DFT results

Task: estimate the hybrid DFT (HSE06) result for TiVO4 (space group I41md) (+2% uniaxial strain along [100], other dimensions held).
Answer: maximum site-projected spin moment 1.022 μ_B

Task: estimate the DFT (PBEsol) result for hexagonal Au2PbGa2 (space group P6_3/mmc).
Answer: volume per atom 21.2 A^3/atom

Task: estimate the MS1 result for Cs2LiFeC6N6 (space group Fm-3m).
Answer: net magnetization 0.06 μ_B/atom

Q: What does DFT (PBEsol) give for tetragonal CmSi2 (space group I4_1/amd)?
A: The lowest zone-center optical phonon frequency (negative if imaginary) is 81.87 cm⁻¹.

Q: What does PET-OMat-S (machine-learned potential) give for hexagonal NiGe (nickel germanide) (space group P6_3/mmc)?
A: The E_form is -0.27 eV/atom.

Q: What does DFT (PBEsol) give for AgSc2CSn (space group P4/mmm) (on the lattice of MgSc2CSn)?
A: The density of states within about 0.2 eV of the Fermi energy is 0.419 states/eV per atom, the Hill shear modulus is 57.61 GPa, the VRH-averaged elastic modulus E is 145.1 GPa, the elastic stiffness c11 is 199.8 GPa, the elastic stiffness c12 is 44.29 GPa and the elastic stiffness c13 is 58.08 GPa.

Q: What does DFT (PBEsol) give for trigonal VCrC (space group P-31m)?
A: The E_form is -0.36 eV/atom.

Q: What does LAK give for Al3GaNPAs2 (space group Cm)?
A: The calculated Eg (direct) is 1.355 eV.

Q: What does DFT (r2SCAN) give for tetragonal Fe6CoSi (space group P4/mmm)?
A: The density of states within about 0.2 eV of the Fermi energy is 0.670 states/eV per atom, the spin polarization near the Fermi level is -48.32 % and the maximum site-projected spin moment is 2.551 μ_B.

Q: What does MACE-MPA-0+D3(BJ) (machine-learned potential) give for orthorhombic K4Li2AlGaP4 (space group I222) ((001)-plane biaxial strain: +1.5%, cell clamped out of plane)?
A: The E_strain is 2.768 meV atom⁻¹ and the average in-plane stress (tensile positive) is 1.293 GPa.

Task: estimate the DFT (PBEsol) result for Mn2AlZn (space group P4/mmm).
Answer: density of states within about 0.2 eV of the Fermi energy 0.583 states/eV per atom, ⟨vF⟩ 3.526 10⁵ m/s, spin polarization near the Fermi level -32.77 %, Hill shear modulus 79.49 GPa, VRH-averaged elastic modulus E 199.6 GPa and elastic stiffness c11 210.9 GPa

Q: What does DFT (PBEsol) give for tetragonal Pb3CdSe4 (space group P4/mmm) (uniaxial strain ε = -4.5% along [110])?
A: The volume per atom is 26.1 A^3/atom.

Task: estimate the LAK result for tetragonal YTiMoIr2 (space group I-4m2).
Answer: density of states within about 0.2 eV of the Fermi energy 0.639 states/eV per atom

Task: estimate the DFT (PBEsol) result for monoclinic SnPb5S3Te3 (space group Cm).
Answer: calculated Eg (direct) 0.516 eV

Q: What does SevenNet-l3i5 (machine-learned potential) give for RuGaCl6 (space group R-3)?
A: The lowest zone-center optical phonon frequency (negative if imaginary) is 79.00 cm⁻¹.

Q: What does DFT (r2SCAN) give for chalcopyrite magnesium silicon arsenide (strained +1.5% in shear between [100] and [001])?
A: The median photon energy hν for optical transitions is 4.534 eV, the E_strain is 0.787 meV atom⁻¹ and the σ_shear is 0.720 GPa.

Q: What does DFT (r2SCAN) give for orthorhombic Ba3Ge2Si2 (space group Immm) ((001)-plane biaxial strain: +2.25%, cell clamped out of plane)?
A: The density of states within about 0.2 eV of the Fermi energy is 0.523 states/eV per atom and the average in-plane stress (tensile positive) is 2.107 GPa.

Q: What does PET-OMat-S (machine-learned potential) give for cubic TiCoPtZn (space group F-43m) (remark: not the ground state)?
A: The Hill shear modulus is 39.17 GPa, the VRH-averaged elastic modulus E is 109.2 GPa, the elastic stiffness c11 is 184.2 GPa, the elastic stiffness c12 is 166.8 GPa, the elastic stiffness c44 is 93.07 GPa and the Voigt-Reuss-Hill Poisson ratio ν_VRH is 0.395.

Task: estimate the vdW-DF2 result for monoclinic W2MoTe6 (space group C2/m).
Answer: volume per atom 29.9 A^3/atom

Task: estimate the SevenNet-0 (machine-learned potential) result for orthorhombic CdCu2ZnO4 (space group Cmmm) (remark: without LO-TO splitting).
Answer: maximum zone-center phonon frequency (no LO-TO splitting) 505 cm⁻¹

Task: estimate the DFT (LDA) result for trigonal CsScHgF6 (space group P312).
Answer: E_form -3.31 eV/atom

Task: estimate the hybrid DFT (HSE06) result for trigonal PbMg2Cl6 (space group P-31m) (strained +1.12% in shear between [1-100] and [11-20]).
Answer: threshold energy for strong absorption (10 per micrometer) 5.350 eV, optical reflectivity at a wavelength of 589 nm 8.815 %, n(589 nm) 1.845, extinction coefficient at 589 nm 0.000, n(193 nm) 2.337 and extinction coefficient at 193 nm 0.645

Q: What does RS-DDH give for wurtzite silicon carbide (from an initial WZ structure)?
A: The calculated Eg (direct) is 5.136 eV.
Measurements on SiC (cubic, F-43m) find a smallest direct gap of 6.0 eV (300 K).

Task: estimate the hybrid DFT (HSE06) result for tetragonal Co2PdFe4 (space group I4mm).
Answer: density of states within about 0.2 eV of the Fermi energy 0.315 states/eV per atom, spin polarization near the Fermi level -34.79 % and maximum site-projected spin moment 3.343 μ_B